Calculated properties

Y₂Sc₂Te₂Se₃S₂(012) surface [P1̄] by r2SCAN => surface energy 0.4 J/m²
mercury cadmium zinc sulfide HgCdZn₂S₄ [I4̄2m], (110) facet by r2SCAN => surface energy 0.4 J/m²